crystal; symmetry; functional; ΔHf [eV atom⁻¹]
Ge5S2SeTe2; I4mm; LDA; -0.24